First-principles data

Formula & Symmetry & Case & Theory & Remark & Result \\
\hline
HfZrO$_4$ & Pc & complex formed by hafnium-site silicon and hafnium-site magnesium, polar orthorhombic phase, Hf and Zr in alternate (001) planes, charge -1, spin 1/2, about C1 symmetry, nucleus: Hf with 7 O at 2.08 to 2.22 Å, 3.51 Å from the atom with the most spin & PBEsol on HSE06 geometries & this charge is never the stable one; the isotropic part lacks core polarization & isotropic ¹⁷⁷Hf hyperfine coupling a -8.10 MHz; axial ¹⁷⁷Hf hyperfine coupling b (A∥ = a + 2b) 0.17 MHz \\
reaction Ir(hfac)(CO)2* → Ir(CO)2* + hfac* on Ir(211) precovered with 2.2 Si per nm² & - & 1.82 nm² cell, hfac: hexafluoroacetylacetonate & RPBE//rev-vdW-DF2 & the barrier may be too high, as the path starts above the reactants' lowest state; the saddle has no imaginary mode on a rigid slab & activation barrier from the adsorbed reactant 1.10 eV; energy of the transition state relative to the gas-phase reactant 0.28 eV \\
Si-substituted InSb (F-43m, 3.12% Si occupancy on the In site, 4.5×10²⁰ cm⁻³) & - & periodic array of neutral dopants, at the undoped r2SCAN+rVV10 lattice, no spin-orbit coupling & HSE06 on r2SCAN geometries & not checked against measurements & band velocity relative to the undoped band's (corrected for the array's band folding, at the Fermi surface) 1.03; spectral weight kept by the unfolded band (at the Fermi surface) 95 %; share of the band on Si (at the Fermi surface) 6.2 %; share of the band on the replaced atom before doping (at the Fermi surface) 1.7 % \\
surface reaction H$_2$O* + Cl* → HCl* + OH* on the Al-terminated Ni$_2$Al$_3$(10$\bar{1}$1) surface & - & - & harmonic transition-state theory on r2SCAN+rVV10//rev-vdW-DF2 & the same calculation in rev-vdW-DF2 missed its lab check on barriers; a lower minimum lies just before the saddle & log10 of the forward rate constant in s⁻¹ (200 °C, per site at unit coverages) 5.0; log10 of the forward rate constant in s⁻¹ (300 °C, per site at unit coverages) 6.4; log10 of the forward rate constant in s⁻¹ (400 °C, per site at unit coverages) 7.5 \\
hydroxylated α-Al$_2$O$_3$(0001) (15.3 bridging OH/nm²) & - & band of the bend of CH bonded to two C (mixed with the C-C stretch of CH bonded to two C; the 2nd highest in wavenumber of 9 such; one mode per cell) at the reacting site after the step O-H* + SiPh(OMe)3 → O-SiPh(OMe)2* + MeOH, 1.4 nm² cell & DFT-PBEsol & such values missed their lab check in r2SCAN+rVV10; the product may have lower forms & harmonic wavenumber 1413 cm-1 \\
amorphous gallium-zinc oxide (1:2 Ga:Zn) & - & Zn atom (bonded to 2 O and 1 H; to 4 O without the defect; 1.32 Å from the defect) at an O vacancy holding one H (charge -1; as H on metal; the missing O was bonded to 1 Ga and 3 Zn; nearest metals Zn at 1.3 Å, Ga at 1.7 Å, Zn at 2.0 Å, Zn at 2.1 Å and Zn at 3.2 Å) & LAK on r2SCAN geometries & such values missed their lab check; a learned potential made the glass; it may ionize in a larger cell; metals trap two of the electrons, and in HSE06 such forms are almost never as stable as charge +1 & quadrupole coupling C_Q of ⁶⁷Zn 13.8 MHz \\
amorphous Ga-Zn oxide (Ga:Zn = 2:1) & - & Ga atom (bonded to 4 O; 3.56 Å from the defect) at an O vacancy with one H 2.6 Å away (charge -1; as H on metal; the missing O was bonded to 3 Ga; the metals nearest to the vacant site are Ga at 1.4 Å, Ga at 1.6 Å, Ga at 2.2 Å, Ga at 3.4 Å and Zn at 3.4 Å) & DFT-r2SCAN & such values missed their lab check; a learned potential made the glass; metals trap two of the electrons & quadrupole coupling C_Q of ⁷¹Ga -8.9 MHz; field-gradient asymmetry η 0.17 \\
OH/H-terminated Si$_{0.5}$Ge$_{0.5}$(100), OH on dimer Si and H on dimer Ge, on alternate sides of the row & - & recoil ejection of Si(OH) from the surface, kick along the outward normal to the group Si(OH) as a whole, which has 2 Si-Si and 1 Si-Ge bonds to the surface and whose Si lies 2.18 Å below the highest atom, 1.22 nm² cell at 0 K & DFT-r2SCAN & not checked against measurements & frozen-atom removal energy (to take neutral Si(OH) far away with every atom frozen) 6.13 eV \\
polar orthorhombic (Pca21) Hf0.5Zr0.5O2 with La on 12.5% of the cation sites and compensating vacancies on 3.12% of the O sites & - & (111) film at 0% biaxial strain, one quasi-random Hf14Zr14La4O62 cell, uniform polarization reversal with oxygen crossing the cation planes, through Pbcm & DFT-r2SCAN & not checked against measurements; includes an atom's hop to another site & switching barrier 182.5 meV per formula unit; energy of the reversed state relative to the start, with the dopants left in place 52.1 meV per formula unit; spontaneous polarization (half the charge switched along c) 73.6 μC/cm² \\
a Si dangling bond (backed by three Si) near the interface of HfSiO4 on Si(001) & - & 0.5 Å into the Si from interface 2, the lower (001) face of Si against HfSiO4, total charge 0, reaction: Si• + HCl → Si-Cl + H & HISS + transition-state theory with a kT/h prefactor & one path at one site in one model; a route with other bond changes is lower; the released atom ends up bonded, not free; not checked against measurements & log10 of the zero-point-corrected forward rate per second (at 125 °C) 4.4; log10 of the zero-point-corrected forward rate per second (at 400 °C) 8.1; log10 of the zero-point-corrected reverse rate per second (at 125 °C) -14.3; log10 of the zero-point-corrected reverse rate per second (at 400 °C) -2.9 \\
amorphous In-Ga oxide (In:Ga = 1:1) & - & O atom (bonded to 1 In and 2 Ga at 1.88 to 2.26 Å) (the lower in coupling of 2 such), defect-free, quenched sample 5 & DFT-r2SCAN & such values missed their lab check; a learned potential made the glass & quadrupole coupling C_Q of ¹⁷O 3.09 MHz; field-gradient asymmetry η 0.31 \\
cubic Y$_2$O$_3$ & - & complex formed by yttrium-site silicon and yttrium-site silicon, charge +2, on the Y site with 6 O at 2.25 to 2.33 Å, atom: O with 1 Si at 1.69 Å and 3 Y at 2.43 to 2.54 Å, 1.7 Å from the defect & PBEsol ΔSCF on r2SCAN geometries & such values missed their lab check & core-level O 1s binding-energy shift (relative to the perfect crystal) 1.53 eV \\
hydroxylated rutile SnO$_2$(110) carrying 4.7 atop and 4.7 bridging OH per square nanometre, after 0.8 OH per square nanometre were swapped for Br & - & reaction OH(surface) + HBr(g) → Br(surface) + H2O(g), 1.29 nm² cell & HSE06//r2SCAN+rVV10 & not checked against measurements; sensitive to the slab's thickness & mean reaction energy (from zero up to this coverage) -0.48 eV \\
Al2Ga-coordinated Se replacing an N dangling-bond atom near the Si$_3$N$_4$/Al$_{0.25}$Ga$_{0.75}$N interface on the polar faces of Al$_{0.25}$Ga$_{0.75}$N & - & 1.0 Å into the Al0.25Ga0.75N from interface 2, the N face, (000-1), of Al0.25Ga0.75N against Si3N4 & DFT-HSE06 & one site in one model; a metastable level; the carrier is trapped on other atoms nearby; its depth differs with its charge; this method missed its lab check & transition level above valence band of Al0.25Ga0.75N (+1/0) 1.10 eV \\
Al$_2$O$_3$ on In$_3$GaZn$_2$O$_8$ (both amorphous) & - & In atom (bonded to 4 O at 1.98 to 2.20 Å; 3.3 Å from the defect's centre; 6.7 Å into the amorphous In3GaZn2O8 from the other interface) at an O vacancy (charge 0; 6.8 Å into the amorphous In3GaZn2O8 from the interface) in a stack & DFT-HSE06 & one small model of the interface; includes a wider rearrangement of the stack; atoms move off their sites & intrinsic-atomic-orbital (IAO) charge of In (ground state) 1.17 e \\
MoS$_2$ & - & S knock-on, 2H polytype, bonded to 3 Mo, 150-atom cell at 0 K, at r2SCAN+rVV10's lattice, kicked along [-0.11 -0.89 1 -0.55], 104° from pointing at a bonded neighbour, on a line that passes 1.1 Å from the S atom 4.7 Å ahead, one trajectory after a recoil of 14.3 eV & r2SCAN molecular dynamics & - & time of the highest potential energy 50.3 fs; distance of the struck atom from its site (at the highest potential energy) 3.28 Å; closest Mo-Mo approach in the cell 2.92 Å; closest Mo-S approach in the cell 2.00 Å; closest S-S approach in the cell 1.74 Å \\
clean rutile TiO$_2$(110) surface & - & ligand transfer O* + COF2 → O-COF* + F*, which hands F to a top Ti atom (originally bonded to 5 O), 1.15 nm² cell & ωB97M-V//r2SCAN+rVV10 & not checked against measurements; sensitive to the slab's thickness & adsorption energy before reaction (negative if bound) -1.28 eV; reaction energy (from the separated reactants to the product) -2.52 eV \\
zircon-type ZrSiO$_4$ & - & complex formed by silicon-site phosphorus and oxygen-site fluorine, charge -1, spin 1/2, about C1 symmetry, nucleus: O with 1 P at 1.65 Å and 2 Zr at 2.18 to 2.24 Å, 4.21 Å from the atom with the most spin & PBEsol on HSE06 geometries & this charge is never the stable one & isotropic ¹⁷O hyperfine coupling a -28.0 MHz; axial ¹⁷O hyperfine coupling b (A∥ = a + 2b) -1.68 MHz; quadrupole coupling eQVzz/h of ¹⁷O -4.44 MHz; net spin on the atom (in its Voronoi cell) 0.015 electrons \\
amorphous In-Zn oxide (In:Zn = 1:2) & - & Zn atom (bonded to 5 O; to 4 O without the defect; 2.54 Å from the defect) at interstitial H (charge -1; as a hydroxyl; nearest metals Zn at 2.2 Å, In at 2.5 Å, Zn at 2.5 Å, Zn at 2.6 Å and Zn at 2.7 Å) & LAK on r2SCAN geometries & such values missed their lab check; a learned potential made the glass; it may ionize in a larger cell; metals trap two of the electrons, and in HSE06 such forms are almost never as stable as charge +1; includes a lasting rearrangement of the glass & quadrupole coupling C_Q of ⁶⁷Zn -12.6 MHz \\
Si–N bond cleavage in the silicon nitride cluster model Si(NHSiH$_3$)(NH$_2$)$_2$-NH$_2$ by two HF molecules in aqueous solution & - & 3 further explicit waters, etchant at 1 mol/L, its parts already together, associative path & PBE0-D3(BJ)/SMD//B3LYP-D4 & this method missed its lab check; ωB97M-V's Si-N barriers are far below those from measured etch rates & Gibbs energy barrier at 25 °C (largest rise from the reactants or any minimum reached first, even off the path) 46.6 kJ/mol; log10 of the Eyring rate per bond in s⁻¹ (25 °C, 1 mol/L of preassociated etchant) 4.6 \\
gas-phase ScBr$_3$···SiF$_4$ adduct formed prior to ligand exchange to ScBr$_2$F and SiBrF$_3$ & - & singlet & r2SCAN-D4//ωB97X-D3(BJ) & not checked against measurements & enthalpy at 298 K relative to the separated reactants -52.6 kJ/mol \\
non-crystalline In–Ga–Zn oxide with [In]:[Ga]:[Zn] = 2:1:2 & - & In atom (bonded to 5 O and 1 H; to 5 O without the defect; 1.78 Å from the defect) at an O vacancy holding one H (charge +1; as H on metal; the missing O was bonded to 3 In and 1 Zn; nearest metals In at 1.8 Å, Zn at 2.0 Å, In at 2.2 Å, Ga at 3.5 Å and Zn at 3.7 Å) & HSE06 on r2SCAN geometries & such values missed their lab check, which had only other elements; a learned potential made the glass; includes a lasting rearrangement of the glass & quadrupole coupling C_Q of ¹¹⁵In -176 MHz \\
clean C54 TiSi$_2$(001) surface & - & surface Ti atom (bonded to 8 Si, and to Cl of the adsorbate; 0.1 Å above the adsorbate-free surface's top heavy atom; one of 2 alike) beside reacted SnCl4 (split into Cl2Sn (on Si and Ti) and 2 × Cl (on Ti)), coverage 0.64 per nm² & r2SCAN on r2SCAN+rVV10 geometries & the thin slab distorts; the surface is metastable, as it has a lower form; other products may be lower & Bader charge of Ti (ground state) 1.39 e; Bader charge of Ti (with the core hole, counting its charge) 0.99 e \\
AlAs & F-43m & B on Al's site at the Al core of the 30° Shockley partial, Burgers vector 1/6⟨112⟩, line along ⟨110⟩, glide plane (111), core structure: glide set, with its core atoms paired along the line, one defect per 16.1 Å of line & DFT-r2SCAN & this method missed its lab check in Si & binding energy to the dislocation (positive if they attract, charge 0) 0.74 eV \\
CF$_3$CCHC(CF$_2$)O adsorbed on Al/Cu-terminated θ-CuAl$_2$(101) & - & - & RPBE//rev-vdW-DF2 & the same calculation in rev-vdW-DF2 missed its lab check & formation energy (against H2O(g), CH4(g), HF(g) and H2(g)) 10.97 eV \\
clean TiN(100) surface & - & ordered monolayer of the alcohol C12H26O (R-OH → RO* + ½ H2, R = dodecyl), 3.74 molecules per nm², 1 per cell & BEEF-vdW on rev-vdW-DF2 geometries & not checked against measurements & reaction energy per molecule (from the uncoated surface and the gas, negative if favourable) -1.90 eV; work function of the uncoated surface 3.15 eV \\
bilayer of α-In2Se3-type Al2Te3 (fourfold side down) in AbBcA CbBaC stacking & - & sites lettered from the bottom, anions in capitals & DFT (LDA) & not checked against measurements; rough, as the gap is nearly or fully closed & valence band maximum relative to the vacuum above -5.693 eV; conduction band minimum relative to the vacuum above -5.698 eV \\
vacancy on the Ga site near the interface of SiO$_2$ on both polar surfaces of GaN & - & 5.9 Å into the GaN from interface 1, the Ga face, (0001), of GaN against SiO2, at a site bonded to 4 N, Fermi level at the VBM of GaN, against α-Ga & DFT-HSE06 & one site in one model; the defect moves or rebonds away from this site; not converged with the cell's size; an unsure charge correction; a hybrid's energy for a metal is a doubtful reference; not checked against measurements & formation energy (charge +4) 5.09 eV; formation energy (charge +3) 5.26 eV \\
(V_O + H) near the interface of amorphous SiO$_2$ with overlying monoclinic HfO$_2$(001) & - & 5.9 Å into the monoclinic HfO2 from interface 1 & DFT-HSE06 & one site in one model; this method missed its lab check & isotropic Hf-177 hyperfine coupling of the atom with the most spin (charge state 0) -52.8 MHz \\
amorphous In-Ga-Zn oxide (In:Ga:Zn = 1:1:4) & - & O atom (bonded to 1 Ga and 3 Zn; 2.83 Å from the defect) at an O vacancy holding one H (charge -1; as H on metal; the missing O was bonded to 1 Ga and 2 Zn; nearest metals Ga at 1.6 Å, Zn at 1.7 Å, Zn at 2.3 Å, Zn at 3.1 Å and Zn at 3.2 Å) & DFT-r2SCAN & not checked against measurements; a learned potential made the glass; metals trap two of the electrons, and in HSE06 such forms are almost never as stable as charge +1; without the cell's charged background, about 0.2 eV higher per unit of positive charge; with the core hole its sign may differ & initial-state O 1s binding-energy shift (relative to its element's mean in the defect-free film) 0.40 eV; initial-state O 1s binding-energy shift (relative to the same atom without the defect) 0.27 eV \\
short-circuited TiN(111)/Hf$_{0.5}$Zr$_{0.5}$O$_2$(001)/TiN(111) capacitor with a polar Pca2_1 film and Ti-terminated electrodes & - & 8 cation planes thick, ordered alloy, rock-salt TiN strained to fit the film, abrupt single-domain model, polarization counted from cubic fluorite, with Nb in place of the metal of the electrode's first plane at its top interface, polarized toward the top interface & RPBE on r2SCAN+rVV10 geometries & not checked against measurements & out-of-plane electric field in the film (negative if it opposes the polarization) 4.5 MV/cm \\
wurtzite ZnO & P63mc & Sb on Zn's site, charge +2, 1 unpaired electron, no free-carrier scattering, 1e20 defects/cm³ & HSE06 (partly with r2SCAN force constants) + T-matrix and Boltzmann transport & the same calculation in r2SCAN missed its lab check on dopants that give free carriers; the defect's scattering is probably a little low; leaves out scattering by the defect's spin or reorientation & mean phonon-defect scattering rate (1.5 THz) 330 ns⁻¹; mean phonon-defect scattering rate (2 THz) 100 ns⁻¹; mean phonon-defect scattering rate (3 THz) 67 ns⁻¹; mean phonon-defect scattering rate (4 THz) 72 ns⁻¹ \\